First-principles data

We ran HSE06 on a substitutional Si dopant paired with a substitutional Mg dopant in cubic C (Fd-3m) (charge +1, spin 1/2, about Cs symmetry, nucleus: Si with 3 C at 1.82 Å and 1 Mg at 2.23 Å, part of the defect, 2.38 Å from the atom with the most spin) (remark: probably depends on the cell's size; the isotropic part lacks core polarization) and found that its smallest-magnitude principal value of the ²⁹Si hyperfine tensor is 45.0 MHz, its intermediate-magnitude principal value of the ²⁹Si hyperfine tensor is 45.4 MHz and its largest-magnitude principal component of A(²⁹Si) is 51.8 MHz.

We ran ωB97M-V/C-PCM//B3LYP-D4 on the oxidation of the Ge–Ge bond in the Ge model cluster GeH2(GeH3)-GeH3 by aqueous Br2 (one-step oxidation pathway at c_etchant = 1 M, model with 3 additional explicit H₂O) (remark: this method missed its lab check; the change with temperature is unreliable; ωB97M-V's barriers for Ge and SiGe are far above those from measured etch rates) and found that its log10 of the per-bond transition state theory rate in s⁻¹ at 80 °C in 1 M etchant is -7.9.

We ran harmonic transition-state theory on optB88-vdW//rev-vdW-DF2 on the reaction Si(CH3)3(OH)* → Si(CH3)2(OH)* + CH3* on W(110) (remark: the same calculation in rev-vdW-DF2 missed its lab check on barriers) and found that its log10 of the forward rate constant in s⁻¹ at 200 °C is 2.2, its log10 of the forward rate constant in s⁻¹ at 300 °C is 3.8, its log10 of the forward rate constant in s⁻¹ at 400 °C is 5.0, its log10 of the reverse rate coefficient in s⁻¹ per surface site at 300 °C, for unit coverages of the reacting species is -1.9 and its log10 of the fraction of gas-phase collisions with the surface that lead to reaction at 300 °C is -3.6.

When H_i in a-Sn-Zn-O (Sn:Zn = 1:1) is calculated with HSE06 (remark: a learned potential made the glass; probably too shallow; leaves out levels buried in the valence band), the σ of the occupied KS level of H over sites, charge -1 is 0.20 eV.

When an O atom (bonded to 2 Ga and 1 Zn at 1.82 to 1.97 Å) in a-GaZnO (Ga:Zn = 1:1) (undefected host, quenched structure no. 6) is calculated with r²SCAN (remark: such values missed their lab check; a learned potential made the glass), the ¹⁷O quadrupole coupling constant (C_Q) is 4.53 MHz and the η (EFG) is 0.74.

We ran rev-vdW-DF2 on the reaction Ru(CH2CHCH2)2(cod)* + O* → Ru(CH2CHCH2)(CH2CHCH)(cod)* + OH* on Ru(0001) precovered with 7.5 O per nm² (1.59 nm² cell, cod: 1,5-cyclooctadiene) (remark: this method missed its lab check on clean surfaces' barriers) and found that its activation barrier with respect to the separately adsorbed reactants is 1.39 eV.

We ran PBEsol on diffusion of the interstitial Cu along the Σ11 (113)[1-10] symmetric tilt grain boundary in rock-salt TiN (remark: not checked against measurements) and found that its ΔE_seg (reference: same defect in bulk TiN, negative = segregation favored) is -7.46 eV.

We ran LC-ωPBE-D3(BJ)/SMD//B3LYP-D4 on the aqueous cleavage of the Si-O bond of Si(OH)-O at a corner of the cube Si8O12, whose other corners bear H (a cluster model of SiO2) by acid hydrolysis with H3O⁺ (3 added explicit waters, c(etchant) = 1 mol/L, along the associative path) (remark: this method missed its lab check; probably too high, as the hydronium must stay beside the bond) and found that its G_rel of the reactant complex (RC) at 25 °C, with the infinitely separated reactants set to zero is 36.5 kJ/mol, its ΔG‡(TS1) vs. separated reactants (Si–O formation + H transfer, 25 °C) is 81.7 kJ/mol, its Gibbs free energy of the first intermediate (adduct) relative to the separated reactants at 25 °C is 81.4 kJ/mol, its free energy of intermediate 2 (an adduct) with respect to the isolated reactants at 25 °C is 95.0 kJ/mol, its free energy of the third transition state (Si-O bond breaking) with respect to the isolated reactants at 25 °C is 98.2 kJ/mol and its ΔG_PC relative to isolated reactants (T = 25 °C) is 48.4 kJ/mol.

When polar orthorhombic (Pca21) ZrO2 with La on 6.25% of the cation sites and H on 3.12% of the anion sites (stress-free, one quasi-random Zr30La2O62H2 cell, uniform polarization reversal with oxygen crossing the cation planes, through Pbcm) is calculated with r2SCAN+rVV10 (remark: not checked against measurements), the polarization reversal barrier is 125.4 meV per formula unit, the ΔE between final and initial polarization states, E_final − E_initial, with dopants kept on their original sites is 0.0 meV per formula unit and the ferroelectric polarization P_s along c, half of the total reversal 2P_s is 65.1 μC/cm².

When a single C atom adsorbed on Al(110) is calculated with transition-state theory on RPBE (remark: the same calculation in r2SCAN+rVV10 missed its lab check on barriers; the prefactor is assumed, and may be tenfold off), the hopping rate per path in the second easiest direction at 25 °C is 170 s⁻¹, the hopping rate per path in the second easiest direction at 100 °C is 28000 s⁻¹, the hopping rate per path in the second easiest direction at 250 °C is 1e+07 s⁻¹ and the hopping rate per path in the second easiest direction at 400 °C is 2.9e+08 s⁻¹.

When the etch step *AlCl + Cl2(g) → *AlCl-Cl + Cl (on 1 Al), where Cl is shared with Al (Cl2 splitting its Cl-Cl bond; once the site has reacted with 1 Cl2) on pristine AlN(10-10) (0.93 nm² slab model) is calculated with rev-vdW-DF2//r2SCAN+rVV10 (remark: not checked against measurements), the pre-reaction adsorption energy (negative = favorable) is -1.10 eV.

When an O atom (bonded to 1 In, 1 Ga and 1 Zn; 2.85 Å from the defect) at an O vacancy holding two H (charge 0; as two H on metals; the missing O was bonded to 1 Ga and 2 Zn; nearest metals Ga at 1.9 Å, Zn at 1.9 Å, Zn at 2.1 Å, Zn at 3.1 Å and Ga at 3.3 Å) in amorphous 1:1:2 indium-gallium-zinc oxide is calculated with r²SCAN (remark: such values missed their lab check; a learned potential made the glass), the ¹⁷O quadrupole coupling constant (C_Q) is 5.71 MHz and the η (EFG) is 0.60.

We ran LAK on r2SCAN geometries on cubic BN (F-43m) doped with Sn on 6.25% of the B sites (5.3×10²¹ cm⁻³) (periodically repeated neutral dopants, lattice constants fixed at the undoped r2SCAN values, no SOC) (remark: the same calculation in HSE06 missed its lab check) and found that its calculated band gap change of the undoped host at the same electron concentration in a jellium background is -0.099 eV, its optical effective mass m*_opt of the dopant-free host with as many extra electrons and a uniform neutralizing background is 0.482 mₑ and its unscreened free-carrier plasma energy of the undoped crystal with as many electrons and a uniform neutralising background is 3.90 eV.

We ran r2SCAN ΔSCF on r2SCAN+rVV10 geometries on a surface Ga atom (bonded to 3 O, and to N of the adsorbate; level with the adsorbate-free surface's top heavy atom) beside reacted SiH3(NiPr2) (split into C6H16NSi (on Ga and O) and H (on Ga)) on clean β-Ga2O3(010) slab (adsorbate coverage of 0.73 per nm²) (remark: its lab check passed, but had no case like this; the surface is metastable, as it has a lower form; other products may be lower) and found that its ΔBE(Ga 2p3/2) vs. the substrate peak is 0.57 eV, its Ga 2p3/2 BE shift from the substrate line (initial-state part only) is 0.80 eV and its final-state (screening) contribution to the Ga 2p3/2 binding energy shift from the substrate line is -0.23 eV.

When interstitial O near the interface of HfO2 on Ge(001) (5.9 Å into the amorphous HfO2 from interface 1, the upper (001) face of Ge against HfO2, bonded to 3 Hf + 1 O at charge 0, bonded to 3 Hf at charge -2, Fermi level at the VBM of Ge, against O2 molecules) is calculated with HISS (remark: one site in one model; includes a wider rearrangement of the stack; the defect moves or rebonds away from this site; its depth differs with its charge; not checked against measurements), the formation energy for a defect charge of -2 is 1.00 eV.

When a F-on-O substitution paired with a B-on-Mg substitution in cubic Mg1 O1 (Fm-3m) (charge -1, C1 but nearly Cs symmetry, local vibrational mode: the only one, mainly a stretch of O-B) is calculated with r²SCAN, the kinetic energy distribution (KED) fraction for the B atom in the defect is 0.51, the fractional contribution to the kinetic energy of the mode from one oxygen atom located 1.42 Å from the defect boron is 0.47 and the angular deviation from ⟨110⟩ of the motion of the boron atom in the defect is 17 degrees.

When an In atom (with a share of the trapped electrons; neighbours O at 2.16, 2.21 and 2.30 Å; nearest metal Ga at 2.99 Å; 3.71 Å from the defect) at interstitial H (charge -1; as a hydroxyl; nearest metals Ga at 2.4 Å, Ga at 2.7 Å, In at 2.8 Å, In at 3.0 Å and Ga at 3.1 Å) in amorphous 1:4:1 indium-gallium-zinc oxide is calculated with r²SCAN (remark: such values missed their lab check, which had only other elements; a learned potential made the glass; metals trap two of the electrons, and in HSE06 such forms are almost never as stable as charge +1), the nuclear quadrupole interaction constant C_Q(¹¹⁵In) is -364 MHz and the η (EFG) is 0.66.

We ran r2SCAN+rVV10 on a single Hf adatom at a B step (with a triangular microfacet) of Ir(111) (remark: this method missed its lab check on barriers; the program warned about an electronic state) and found that its hopping activation energy on the upper side of the step, on the terrace is 0.432 eV, its barrier to adatom hopping along the ascending step edge, on the lower terrace side is 0.680 eV, its step-down diffusion barrier via the hopping mechanism, relative to the upper-edge site is 0.951 eV, its saddle-point energy for hopping down the step relative to the terrace-diffusion saddle point is 0.653 eV, its downhill exchange barrier at the step, from the upper edge is 0.666 eV and its E_ES (exchange), descent saddle relative to terrace saddle is 0.368 eV.

We ran r2SCAN+rVV10 on a 3-atom Sb cluster on Ag(111) (lowest form found, unreacted with the surface) (remark: this method missed its lab check) and found that its per-atom dissociation energy of the supported cluster into isolated adatoms is 0.42 eV, its dissociation energy for loss of one atom as an isolated adatom is 0.79 eV and its E_b = (E_slab + n E_atom − E_cluster/slab)/n is 3.11 eV.

We ran ωB97M-V//ωB97X-D3(BJ) on the abstraction reaction W(CH3)6 + H → W(CH2)(CH3)5 + H2 in the gas phase and found that its Eckart κ(T) for the highest transition state at T = 100 °C is 3.8, its Eckart κ(T) for the highest transition state at T = 200 °C is 2.3, its Eckart κ(T) for the highest transition state at T = 300 °C is 1.8 and its Eckart κ(T) for the highest transition state at T = 400 °C is 1.5.

We ran RPBE on r2SCAN geometries on dissolved In in ScAl (Pm-3m) (rich limits set by the pure elements or spontaneous vacancies, ignoring other compounds) (remark: the same calculation in r2SCAN missed its lab check; this route is in doubt) and found that its equilibrium E_a for Sc-vacancy-assisted diffusion from the ground-state site, Sc-rich is 4.07 eV, its equilibrium E_a for Al-vacancy-assisted diffusion from the ground-state site, Sc-rich is 2.72 eV, its equilibrium E_a for Sc-vacancy-assisted diffusion from the ground-state site, Al-rich is 1.47 eV and its equilibrium E_a for Al-vacancy-assisted diffusion from the ground-state site, Al-rich is 3.58 eV.

We ran r2SCAN-D4//ωB97X-D3(BJ) on the reaction of RhH(CO)4 with HBr to form RhBr(CO)4 and H2 in the gas phase (remark: the same calculation in ωB97M-V missed its lab check on transition metals' reaction enthalpies) and found that its Δ_rH(298 K) is -16.0 kJ/mol.

We ran r²SCAN on a freestanding 3.1-nm-thick (111)-oriented thin film of cubic Cu (Fm-3m) (thickness: 15 atomic layers, top-side adsorbate: ordered O at 9 atoms/nm², temperature: 300 K, transport direction: [1-21]) (remark: not checked against measurements; magnetic here, unlike the bulk, perhaps spuriously; functionals differ widely on its moments) and found that its width-normalised Sharvin conductance G_Sh/W is 37.3 G₀/nm, its Sharvin conductance per unit cross section G_Sh/A is 0.934 ×10¹⁵ S/m², its ballistic conductance per unit area normalised by its bulk value is 0.828, its σ/σ_bulk in the constant relaxation time approximation with τ = τ_bulk is 0.661, its percentage of ballistic conductance carried by majority-spin electrons is 51 % and its ballistic conductance relative to the clean film along the same crystal direction is 0.860.

When the etch step CH3F(g) → CH3 (on 1 O) + F (on 1 Hf), with the surface's O-Hf formed, and Hf-O parted (CH3F breaking its C-F bond) on clean a-HfO2 (A = 1.19 nm² per surface cell) is calculated with ωB97M-V//r2SCAN+rVV10 (remark: not checked against measurements; one patch of a glass that a learned potential made), the pre-reaction adsorption energy, negative for a bound state is -1.08 eV and the reaction energy with the separated reactants as the zero of energy is -1.96 eV.

We ran ωB97M-V//ωB97X-D3(BJ) on gaseous W(CO)5(PH3)⁻ (in loosely held pieces, anion of: pentacarbonyl(phosphine)tungsten) and found that its multiplicity of the electronic ground state is 2.

We ran optB88-vdW//rev-vdW-DF2 on H2* → 2 H* on Co/Si-terminated CoSi(100) at 17.9 H nm⁻² precoverage (lateral cell area: 1.17 nm²) (remark: not checked against measurements) and found that its Δ_rE for separately adsorbed species is 0.14 eV.

We ran r2SCAN+rVV10 on the band of the N-H stretch of weakly hydrogen-bonded NH2 bonded to Hf and Si (the higher in wavenumber of 2 such; one mode per cell) at the reacting site after the step N-H* + HfBr4 → N-HfBr3* + HBr on NH2/NH-terminated β-Si3N4(0001) (6.0 NH2 nm⁻², 6.0 NH nm⁻²) (A_cell = 1.5 nm²) (remark: such values missed their lab check in r2SCAN+rVV10; the product may have lower forms; rough for a hydrogen-bonded group) and found that its ν_anh (Morse estimate) is 3357 cm^-1.

We ran optB88-vdW//rev-vdW-DF2 on the reaction SiBr3CH3* → SiBr2CH3* + Br* on Si/Ti-terminated C54-TiSi2(131) (axes a < b < c) (remark: not checked against measurements) and found that its Δ_rE for separately adsorbed species is -2.33 eV.

We ran r²SCAN on a Ga atom (bonded to 4 O at 1.80 to 1.87 Å) (the lower in coupling of 2 such) in a-GaZnO (Ga:Zn = 5:1) (undefected host, quenched structure no. 3) (remark: such values missed their lab check; a learned potential made the glass) and found that its ⁷¹Ga quadrupolar coupling constant C_Q is -12.3 MHz and its η (EFG) is 0.34.

When the gas-phase dissociative ionization e⁻ + Bi(NMe2) → Bi + NMe2⁺ (rearranged) + 2 e⁻ is calculated with ωB97M-V//ωB97X-D3(BJ) (remark: not checked against measurements; a ground state's spin is unsure), the 0 K thermochemical threshold energy is 7.32 eV.

We ran LDA + Kubo-Greenwood on PBEsol geometries on Ru randomly substituted for Rh in cubic Rh (Fm-3m) (5.8 defects per 100 lattice sites, static lattice, directionally averaged) (remark: the extrapolation to zero broadening is over 20% unsure) and found that its ρ_res is 2.8 μΩ-cm and its ratio of residual resistivity ρ_0 to defect content is 0.49 μΩ cm per % of sites.

When the aqueous cleavage of the Si-H bond of SiH-H on an edge of a ten-atom cage cut from silicon and capped with H, as on a (100) face (a cluster model of silicon) by HF with H3O⁺ (3 extra explicit H2O, [preassociated etchant] = 1 M, direct route, no adduct) is calculated with ωB97M-V/SMD//B3LYP-D4 (remark: this method missed its lab check), the G_rel of the reactant complex (RC) at 25 °C, with the infinitely separated reactants set to zero is 32.5 kJ/mol, the ΔG‡ vs. separated reactants (Si–F formation, Si–H cleavage, 3 H transfers, 25 °C) is 98.7 kJ/mol and the ΔG_PC relative to isolated reactants (T = 25 °C) is -40.7 kJ/mol.